{"formula": "Pd5Pt3Si", "sg": "Imm2", "xc": "SOGGA", "formation energy [eV per atom]": -0.24}
{"formula": "Co3Fe3Mn", "sg": "Fmm2", "xc": "SevenNet-l3i5 (machine-learned potential)", "remark": "doubtful: it relaxed to a cell whose proportions differ from the given one's by over 8%", "formation energy [eV per atom]": -0.02}
{"formula": "NaO3", "sg": "Imm2", "xc": "HSE06 hybrid DFT", "remark": "doubtful: it includes the strain energy of another functional's geometry", "formation energy [eV per atom]": -0.35}
{"formula": "Al3Cu3Nb2Ni3Ti", "sg": "Imm2", "xc": "BEEF-vdW", "formation energy [eV per atom]": -0.35}
{"formula": "NbNiSi", "sg": "Pnma", "xc": "HSE06 hybrid DFT", "formation energy [eV per atom]": -0.79}
{"formula": "Al3GeMnSiY3", "sg": "P-6", "xc": "MS2", "formation energy [eV per atom]": -0.66}
{"formula": "AlCu2", "sg": "P-3m1", "xc": "PET-OMAD-S (machine-learned potential)", "formation energy [eV per atom]": -0.20, "experiment": "AlCu2 (phase not stated): formation enthalpy -16.5 kcal/mol (298 K)"}
{"formula": "MnAuAg", "sg": "I4mm", "xc": "r²SCAN+rVV10", "formation energy [eV per atom]": -0.18}
{"formula": "YSc2S3", "sg": "P-3m1", "xc": "DFT-LDA", "remark": "doubtful: it includes the strain energy of another functional's geometry", "formation energy [eV per atom]": -2.23}
{"formula": "CuSbTi", "sg": "I4/mmm", "xc": "DFT-LDA", "remark": "doubtful: it includes the strain energy of another functional's geometry", "formation energy [eV per atom]": -0.27}
{"formula": "CaO3Pt", "sg": "P6322", "xc": "DFT (PBEsol)", "formation energy [eV per atom]": -1.61}
{"formula": "AgBaGe2Mg", "sg": "I-4m2", "xc": "PET-OMAD-S (machine-learned potential)", "formation energy [eV per atom]": -0.45}
{"formula": "GeIrMgRu", "sg": "F-43m", "xc": "MS1", "remark": "doubtful: it includes the strain energy of another functional's geometry", "formation energy [eV per atom]": -0.35}
{"formula": "FrPbCO3F", "sg": "P-6m2", "xc": "DFT (PBEsol)", "formation energy [eV per atom]": -1.81}
{"formula": "CuPt2Ti", "sg": "P4/mmm", "xc": "TM", "remark": "doubtful: it includes the strain energy of another functional's geometry", "formation energy [eV per atom]": -0.67}
{"formula": "Fr3IrF6", "sg": "Fm-3m", "xc": "r2SCAN meta-GGA", "formation energy [eV per atom]": -2.44}
{"formula": "AgGa2La8", "sg": "C2/m", "xc": "DFT (PBEsol)", "formation energy [eV per atom]": -0.25}
{"formula": "Mo2S12Y5", "sg": "C2/m", "xc": "DFT-LDA", "remark": "doubtful: it includes the strain energy of another functional's geometry", "formation energy [eV per atom]": -1.77}
{"formula": "BiSc3Se6", "sg": "P21/m", "xc": "r2SCAN meta-GGA", "formation energy [eV per atom]": -1.52}
{"formula": "C4NbTa2Ti", "sg": "P4mm", "xc": "HSE06 hybrid DFT", "remark": "doubtful: it includes the strain energy of another functional's geometry", "formation energy [eV per atom]": -0.83}
{"formula": "BiLi9Sb2", "sg": "Immm", "xc": "r2SCAN meta-GGA", "formation energy [eV per atom]": -0.70}
{"formula": "As3In5SnTe", "sg": "P1", "xc": "BEEF-vdW", "remark": "doubtful: it includes the strain energy of another functional's geometry", "formation energy [eV per atom]": -0.16}
{"formula": "Pd4Ni2Si7Ge", "sg": "Cm", "xc": "r2SCAN meta-GGA", "formation energy [eV per atom]": -0.28}
{"formula": "ordered Bi2S0.5Te2.5", "sg": "Cm", "xc": "r²SCAN+D3(BJ)", "formation energy [eV per atom]": -0.28}
{"formula": "Ca2Cl2S", "sg": "R-3m", "xc": "r²SCAN+D3(BJ)", "formation energy [eV per atom]": -2.67}
{"formula": "As4MgSi2Zn", "sg": "Ama2", "xc": "SevenNet-0 (machine-learned potential)", "formation energy [eV per atom]": -0.20}
{"formula": "Sr5Ca", "sg": "P-62m", "xc": "DFT-LDA", "formation energy [eV per atom]": 0.01}
{"formula": "CHfN2Nb2", "sg": "I4mm", "xc": "r2SCAN meta-GGA", "formation energy [eV per atom]": -1.27}
{"formula": "AuBiNiSn", "sg": "P3m1", "xc": "r2SCAN meta-GGA", "formation energy [eV per atom]": -0.08}
{"formula": "AlHfZr", "sg": "P63/mmc", "xc": "PET-OMAD-S (machine-learned potential)", "formation energy [eV per atom]": -0.32}
{"formula": "Al3Fe6InSi6", "sg": "P1", "xc": "MS2", "remark": "doubtful: it includes the strain energy of another functional's geometry", "formation energy [eV per atom]": -0.27}
{"formula": "PdSn", "sg": "P63/mmc", "xc": "r2SCAN meta-GGA", "formation energy [eV per atom]": -0.49}